DFT results

RPBE predicts that one Mn adatom at the triangular-microfaceted B step of the Ag(111) surface (remark: the same calculation in r2SCAN+rVV10 missed its lab check on barriers) has a hopping barrier on the upper terrace of 0.032 eV, a hopping barrier along the step's foot of 0.204 eV, a barrier for descending the step by a hop, from its upper edge of 0.338 eV, a Ehrlich-Schwoebel barrier by a hop (descent saddle less terrace saddle) of 0.298 eV, a barrier for descending the step by exchange, from its upper edge of 0.047 eV and a Ehrlich-Schwoebel barrier by exchange (descent saddle less terrace saddle) of 0.006 eV.
optB86b-vdW on r²SCAN geometries predicts that Sc_Ni in Al3Ni2 (P-3m1) (element-rich limits at μi = μi(pure element) or where a vacancy formation energy reaches zero, other compounds neglected) (remark: not checked against measurements; may not be converged with the cell's size) has a solution energy (Ni-rich, Sc from bulk Sc) of 3.21 eV and a solution energy (Al-rich, Sc from bulk Sc) of 1.66 eV.
RPBE//rev-vdW-DF2 gives the reaction Mo((CH3)3CN)2Cl2(g) + chd(g) → Mo(s) + C6H6(g) + 2 CH3C(CH2)CH3(g) + H2(g) + N2(g) + 2 HCl(g) (chd: 1,3-cyclohexadiene) (remark: this method missed its lab check, putting depositions too far uphill) an electronic reaction energy of 1.86 eV, a reaction free energy with each gas at 1 bar (200 °C) of -2.14 eV, a reaction free energy with each gas at 1 bar (300 °C) of -2.84 eV and a reaction free energy with each gas at 1 bar (400 °C) of -3.55 eV.
rev-vdW-DF2 predicts that the band of the bend of NH bonded to two Si (2 modes per cell) at the reacting site before the step N-H* + SiCl4 → N-SiCl3* + HCl on (0001) face of beta-Si3N4 carrying 6.0 NH2 sites and 6.0 NH sites per nm² (cell area 1.5 nm²) (remark: such values missed their lab check in r2SCAN+rVV10) has a harmonic wavenumber (intensity-weighted mean) of 1185 cm-1.
PBEsol on r²SCAN geometries predicts that F on O's site (2.0 Å into the monoclinic ZrO2(010) from the electrode's outer plane; nearest its centre are F at 0.0 Å, Ti at 2.1 Å and Zr at 2.1 Å) in a stack of monoclinic ZrO2(010) between TiN(001) electrodes with 5.5 more O per nm² (remark: atoms' shifts narrowly missed their lab check; one small model of the interface) has an initial-state Ti 2p binding-energy shift caused by the defect (one atom 2.1 Å from the defect's centre) of 0.02 eV, an initial-state Zr 3d binding-energy shift caused by the defect (one atom 2.1 Å from the defect's centre) of 0.19 eV, an initial-state O 1s binding-energy shift caused by the defect (one atom 2.4 Å from the defect's centre) of 0.04 eV, an initial-state O 1s binding-energy shift caused by the defect (mean over 2 atoms 2.6 Å from the defect's centre) of 0.03 eV, an initial-state Zr 3d binding-energy shift caused by the defect (one atom 2.6 Å from the defect's centre) of -0.01 eV and an initial-state O 1s binding-energy shift caused by the defect (one atom 2.7 Å from the defect's centre) of 0.10 eV.
DFT (r2SCAN) gives an O vacancy near the interface of GeO2 on Ge(111) (3.0 Å into the amorphous GeO2 from interface 1, at a site bonded to 2 Ge) (remark: one site in one model; shallow levels aren't counted) a stable charge across the gap of Ge of 0.00 e.
one-shot HSE06 on r²SCAN+rVV10 orbitals and geometries predicts that a substrate-free GeO2 film (tetragonal rutile, P42/mnm) with (110) orientation and 4 layers of cations (2×1 slab, both faces treated alike, 1 × (2 N substituting 3 O) per face, per 36 Å² cell) (remark: not checked against measurements; the k-mesh can miss a band edge) has an electron affinity (from the bulk band edge, mean of both faces) of 5.38 eV.
TASK on r²SCAN+rVV10 geometries predicts that a shorted ZrO2 FeCAP (Pca21 phase, (001) orientation) with RhAl(110) on both sides (tFE = 8 cation layers, RhAl (CsCl type) strained to the FE, abrupt interfaces, single domain, P referenced to Fm-3m fluorite) (remark: not checked against measurements) has an out-of-plane electric field in the film (negative if it opposes the polarization) of 3.3 MV/cm.
r²SCAN+rVV10 gives a free-standing (101) film of 6 cation layers cut from tetragonal (P42/nmc) Hf0.5Zr0.5O2 (indexed on a 3.6 × 3.6 × 5.2 Å cell, Hf and Zr in alternate planes, bare, doped with 2 In for Hf and 1 O vacancy per 45 Å² cell, dopants in the outermost cation layer) (remark: this method missed its lab check; includes the doped film's leaving its phase; the doped film is only metastable with the dopants in the middle; includes a rearrangement of a face with the dopants in the middle) a segregation energy from the film's middle (negative if favorable) of -0.852 eV per In.
PBE0-D3(BJ)/SMD//B3LYP-D4 gives the aqueous cleavage of the Si-O bond of SiF3-OSn(OH)3 (a cluster model of a silicate of Sn) by OH⁻ (3 further explicit waters, etchant at 1 mol/L, an alternative to the lowest path found, associative path) (remark: this method missed its lab check; the metal has fewer neighbors than in many solids, so may react far more easily than its film; the metal may hold too few waters; forms with a further bridge, which can be much lower, were left out) a Gibbs energy barrier at 25 °C (largest rise from the reactants or any minimum reached first) of 30.0 kJ/mol.
r²SCAN+rVV10 predicts that Zn- and W-codoped o-Hf0.5Zr0.5O2 (Pca2₁), Zn at 3.12% and W at 3.12% of the cation sublattice (zero stress, single Hf15Zr15ZnWO64 SQS, homogeneous polarization switching via Pbcm, O ions crossing the cation planes) has a volume per cation site (at the transition state) of 32.58 Å³ and a calculated band gap (at the transition state) of 2.7 eV.
B3LYP-D4/C-PCM gives the second transition state (TS2) of Ti–N bond cleavage by H3PO4 in water, Ti(OH)3–NH2 cluster model of the oxidised titanium nitride surface (3 further explicit waters, etchant at 1 mol/L, a path on which the metal first binds the new group; at this point: Ti-N breaks and H transfer) a Ti-N distance (bond to the leaving group) of 2.754 Å and a magnitude of the imaginary frequency of 146 cm-1.